DFT results

When a disordered solid solution of Bi1.5La0.5O2Te (I4/mmm) is calculated with HSE06, the smallest direct gap among the calculated k-points is 1.97 eV and the computed Eg bowing factor is -0.46 eV.